DFT results

Compound  Symmetry  System  Method  Remark  Result
amorphous InGaZnO4 bearing 6.9 OH groups per square nanometer  -  N atom (in C4H13N2OTi; bonded to 2 C and Ti) of the adsorbed product of the step O-Ti(NMe2)3* + H2O → O-Ti(NMe2)2(OH)* + HNMe2 (earlier: Ti(NMe2)4 binds at O-H and loses NMe2 as HNMe2), 0.86 nm⁻² coverage  HSE06 ΔSCF on r2SCAN+rVV10 geometries  not checked against measurements; one small patch, and a learned potential made the glass; the surface is metastable, as it has a lower form; the product may have lower forms  N 1s core-level shift with respect to N bound to 2 C and Ti in gaseous Ti(NMe2)4 -0.11 eV
clean Ir(111) surface  -  N atom (in NH; bonded to H, and to 3 Ir of the surface) of the adsorbed product of the step NH2* → NH* + H* (earlier: NH2 is adsorbed alone), 0.98 nm⁻² coverage  r2SCAN ΔSCF on r2SCAN+rVV10 geometries  not checked against measurements; the product may have lower forms  XPS chemical shift of N 1s vs. N bonded to 3 H in NH3(g) (adsorbate-free surface work function added) -1.82 eV; N 1s binding-energy shift excluding final-state relaxation, with the pre-adsorption surface work function added (reference: N bonded to 3 H in gas-phase NH3) 3.61 eV; final-state (FS) term of the N 1s CLS (ref. N bound to 3 H in NH3 gas, adsorbate-free surface WF added) -5.43 eV
Si3N4 on the polar planes of GaN  -  N atom (bonded to 3 Si at 1.72 to 1.79 Å; 4.8 Å from the defect's centre; 5.3 Å into the amorphous Si3N4 from the interface at the N face (000-1) of GaN) at an N vacancy (charge +1; 5.1 Å into the amorphous Si3N4 from the interface at the Ga face (0001) of GaN) in a stack  r2SCAN ΔSCF on HSE06 geometries  atoms' shifts narrowly missed their lab check; one small model of the interface; includes a wider rearrangement of the stack; atoms move off their sites; a lower structure may be missing; includes this model's interface dipole  N 1s XPS chemical shift relative to the average binding energy inside defect-free GaN 0.25 eV
Si3N4 on Si(111)  -  N atom (bonded to 1 H at 1.01 Å and 2 Si at 1.69 to 1.73 Å; 3.2 Å from the defect's centre; 5.0 Å into the amorphous Si3N4 from the other interface) at an N vacancy (charge 0; spin moment 1 μB; 4.2 Å into the amorphous Si3N4 from the interface) in a stack  r2SCAN ΔSCF on HSE06 geometries  atoms' shifts narrowly missed their lab check; one small model of the interface; the mean of any spin-split line; atoms move off their sites  defect-induced shift in the N 1s binding energy of the same atom -2.00 eV
(101) face of alpha-cristobalite SiO2 carrying 4.9 hydroxyls per square nanometre as single silanols  -  N atom (in C8H19HfN2; bonded to 2 C and Hf) of the adsorbed product of the step O-Hf(NEt2)3* → O-Hf(NEt2)(NEtCHMe)* + HNEt2 (earlier: Hf(NEt2)4 binds at O-H and loses NEt2 as HNEt2), 0.61 nm⁻² coverage  HSE06 ΔSCF on r2SCAN+rVV10 geometries  not checked against measurements; the product may have lower forms  ΔBE(N 1s) relative to N bonded to 2 C and Hf in Hf(NEt2)4(g) -0.24 eV
alpha-Al2O3  R-3c  N on O's site next to Zr on Al's site, charge 0, atom: N with 3 Al at 1.84 to 1.94 Å and 1 Zr at 1.91 Å, part of the defect  HSE06 ΔSCF on r2SCAN geometries  such values missed their lab check  N 1s binding energy minus that of nitrogen substituting for oxygen in charge state -1 0.94 eV
β-Si3N4 (0001) with surface densities of 6.0 nm⁻² for NH2 and 6.0 nm⁻² for NH  -  N atom (in C6H18HfN3; bonded to 2 C and Hf; accepting an H bond from N; one of 3 alike) of the adsorbed product of the step N-H* + HfCp(NMe2)3 → N-Hf(NMe2)3* + CpH, 0.67 nm⁻² coverage  PBEsol ΔSCF on r2SCAN+rVV10 geometries  not checked against measurements; the product may have lower forms  N 1s CLS referenced to N bonded to 2 C and Hf in free CpHf(NMe2)3, average of 3 like atoms -1.57 eV
bare, unpassivated (10-10) AlN  -  N atom (bonded to 2 C and Hf, and to Al of the surface; one of 2 alike) of adsorbed HfCp(NMe2)3 (with a ligand detached from its metal), 0.59 nm⁻² coverage  r2SCAN ΔSCF on r2SCAN+rVV10 geometries  not checked against measurements; partly dissociated, with a bond stretched by over 18%; at best metastable, as a reacted form is lower  N 1s CLS referenced to N bonded to 2 C and Hf in free CpHf(NMe2)3, average of 3 like atoms 0.86 eV; initial-state contribution to the N 1s core-level binding-energy shift relative to N bonded to 2 C and Hf in gaseous HfCp(NMe2)3, averaged over 3 such atoms 1.77 eV; final-state (screening) part of the N 1s shift relative to N bonded to 2 C and Hf in gaseous HfCp(NMe2)3, a mean over 3 such atoms -0.91 eV
bare 4H-SiC(11-20)  -  N atom (bonded to 2 C and Hf) of intact adsorbed Hf(NMe2)4, coverage 0.93 per nm²  HSE06 ΔSCF on r2SCAN+rVV10 geometries  not checked against measurements; partly dissociated, with a bond stretched by over 18%  N 1s binding energy shift relative to N bonded to 2 C and one Hf in gas-phase TDMAH 1.47 eV
Si0.5Ge0.5(100)-2×1 with 1 ML of Cl (one on every dimer atom)  -  N atom (bonded to 2 C and Hf; one of 3 alike) of intact adsorbed Hf(NMe2)4, 0.82 nm⁻² coverage  r2SCAN ΔSCF on r2SCAN+rVV10 geometries  not checked against measurements; one random arrangement of the alloy; at best metastable, as a reacted form is lower  N 1s binding energy shift relative to N bonded to 2 C and one Hf in gas-phase TDMAH 0.19 eV; N 1s BE shift due to initial-state effects, relative to N with bonds to 2 C and Hf in Hf(NMe2)4 vapor 1.38 eV; ΔBE_final-state(N 1s) vs. N bonded to 2 C and Hf in Hf(NMe2)4(g) -1.19 eV
SiO2 film on the GaN(1-100) substrate  -  N atom (bonded to 3 Ga at 1.85 Å; 0.0 Å from the defect's centre; 0.8 Å into the GaN from the interface) at an N dangling bond (backed by three Ga) (charge -1; 0.8 Å into the GaN from the interface) in a stack  HSE06 ΔSCF  atoms' shifts narrowly missed their lab check; one small model of the interface  defect-induced shift in the N 1s binding energy of the same atom -2.90 eV
hydroxylated (-111) surface of monoclinic ZrO2 with 4.5 bridging OH groups per nm²  -  N atom (bonded to 2 C and Si, and to Zr of the surface; one of 2 alike) of intact adsorbed SiH(NMe2)3, 0.75 nm⁻² coverage  HSE06 ΔSCF on r2SCAN+rVV10 geometries  not checked against measurements; a bond of the surface opens  N 1s core-electron binding energy shift (ΔCEBE) from N attached to 2 C and one Si in gaseous (Me2N)3SiH 0.20 eV
surface-hydroxylated m-HfO2(-111) (2.3 OH_t and 2.3 OH_br per nm²)  -  N atom (bonded to 2 C and Hf; one of 4 alike) of intact adsorbed Hf(NEt2)4, 0.57 nm⁻² coverage  r2SCAN ΔSCF on r2SCAN+rVV10 geometries  not checked against measurements; at best metastable, as a reacted form is lower  ΔBE(N 1s) relative to N bonded to 2 C and Hf in Hf(NEt2)4(g) -0.58 eV; initial-state part of the N 1s shift (relative to N bonded to 2 C and Hf in gaseous Hf(NEt2)4) 0.22 eV; final-state (screening) part of the N 1s shift (relative to N bonded to 2 C and Hf in gaseous Hf(NEt2)4) -0.80 eV
pseudomorphic Al0.25Ga0.75N on GaN(0001)  -  N atom (bonded to 4 Ga at 1.93 to 1.97 Å; 3.2 Å from the defect's centre; 3.6 Å into the GaN from the interface at the N face (000-1) of GaN) at an N vacancy (charge +1; 3.6 Å into the GaN from the interface at the N face (000-1) of GaN) in a stack  PBEsol ΔSCF on HSE06 geometries  atoms' shifts narrowly missed their lab check; one small model of the interface; the alloy is an ordered stand-in  N 1s XPS chemical shift relative to the average binding energy inside defect-free GaN 0.34 eV; N 1s ΔBE (initial-state part, ref. mean BE inside GaN without the defect) 0.43 eV; total N 1s BE shift minus its initial-state part (ref. mean line inside defect-free GaN) -0.09 eV
nitrided SiO2 on Si(001)  -  N atom (bonded to 3 Si at 1.73 to 1.75 Å; 2.7 Å from the defect's centre; 0.3 Å into the amorphous SiO2 from the interface) at a regular Si-Si bond with added O (charge 0; 1.1 Å into the Si from the interface) in a stack  HSE06 ΔSCF  atoms' shifts narrowly missed their lab check; one small model of the interface  defect-induced shift in the N 1s binding energy of the same atom -0.03 eV